First-principles data

Ca2AgSi3 in Fmmm / r²SCAN / solar absorptance αs (flat surface): 58 % / LSPR quality factor −ε′/ε″ (λ = 300 nm): 0.23 / reflectance (300 nm): 50 % / light transmittance τv of a layer of thickness 10 nm under daylight illumination: 27 %
CdNiBr4 in R-3m / r²SCAN+rVV10 / ρ: 5.25 g/cm³ / energy relative to competing phases: 28 meV per atom / E_coh per atom: 2.87 eV per atom